At the r2SCAN+D3(BJ) level, a neutral vacant Br site (Va_{Br}) (site 2 of 3) in TiBr2I (space group Amm2) (32-atom cell) shows a mean outward displacement of first-shell atoms from the defect site of 0.496 Å and a maximum host-atom displacement Δr_max of 0.537 Å.
According to PBEsol, a neutral vacant Al site (Va_{Al}) (site 5 of 5) in Ga2Al5P4As3 (space group P1) (28-atom cell) has a mean outward displacement of first-shell atoms from the defect site of -0.082 Å and a maximum host-atom displacement Δr_max of 0.163 Å.
At the r2SCAN level, a neutral vacant Al site (Va_{Al}) in trititanium aluminide (Ti3Al) (space group I4/mmm) (36-atom cell) shows a mean outward displacement of first-shell atoms from the defect site of 0.031 Å and a maximum host-atom displacement Δr_max of 0.042 Å.
According to r2SCAN, a neutral vacant Mo site (Va_{Mo}) in VMo4Ge3 (space group C2/c) (32-atom cell) has a mean outward displacement of first-shell atoms from the defect site of -0.046 Å and a maximum host-atom displacement Δr_max of 0.249 Å.